First-principles data

GFN1-xTB (tight binding) predicts that Al3Ga2P3As2 (Cm, #8) has a volume of 22.0 Å³ per atom.